HSE06+D3 gives InAsSe3 [Cmc21] a cell volume per atom of 23 A^3/atom.

r2SCAN gives BaMg12Au6 [R-3m] a cell volume per atom of 22 A^3/atom.

r2SCAN gives triclinic Bi17W3O34 [No. 1] a cell volume per atom of 16 A^3/atom.

r2SCAN gives orthorhombic Zr31InGa16 [No. 42] a cell volume per atom of 20 A^3/atom.

r2SCAN+rVV10 gives monoclinic TaNi2Te3 [No. 11] a cell volume per atom of 23 A^3/atom.

HSE06 gives chalcopyrite CaGeN2 a cell volume per atom of 13 A^3/atom.

r2SCAN gives orthorhombic Mn4FeCo3 [No. 71] a cell volume per atom of 12 A^3/atom.

r2SCAN+rVV10 gives orthorhombic SrCa2Pt [No. 63] a cell volume per atom of 32 A^3/atom.